With HSE06-D3(BJ)//r2SCAN+rVV10, we obtain for the reaction OMe* + BuSH → SBu* + MeOH (BuSH = butanethiol) on α-cristobalite SiO2(101) with 4.9 OCH3 per nm² (1.63 nm² cell) (remark: r2SCAN+rVV10 missed its lab check on barriers) an activation barrier from the adsorbed state of 1.87 eV and an apparent activation energy relative to the separated reactants of 1.37 eV.
Calculations on the etch step (*N)2(*NH)SiCl + HF(g) → (*N)2(*NH)SiF + HCl(g) (HF replacing Cl) on β-Si3N4(0001) with 6.0 NH2 and 6.0 NH per nm² (1.50 nm² cell) with RPBE//r2SCAN+rVV10 (remark: r2SCAN+rVV10 missed its lab check on barriers) yield an activation energy from the adsorbed state of 1.31 eV, an E<sub>TS</sub> (relative to separated reactants) of 1.05 eV and an energy barrier for the back reaction from the adsorbed product complex of 1.80 eV.